HCl on the bare molybdenum (110) surface, coverage 0.89 per nm², reacted: split into Cl (on Mo) and H (on Mo), 1 Cl-H bond opened | r2SCAN+rVV10 (remark: this method missed its lab check; other products may be lower) | reactive adsorption energy from the gas (negative if exothermic) -3.11 eV
an isolated pair of neutral Na and Br atoms, lowest electronic state found, relative to the separate atoms | scalar-relativistic ωB97M-V (remark: not checked against measurements) | interaction energy (1.1 Å apart) 43.78 eV | interaction energy (1.2 Å apart) 30.11 eV | interaction energy (1.3 Å apart) 20.75 eV | interaction energy (1.4 Å apart) 13.92 eV | interaction energy (1.5 Å apart) 8.778 eV | interaction energy (1.6 Å apart) 4.935 eV